Computed values

MgRbH$_2$F (space group P4/mmm, tetragonal) | SOGGA11 (remark: without LO-TO splitting) | highest zone-center phonon: 815 cm-1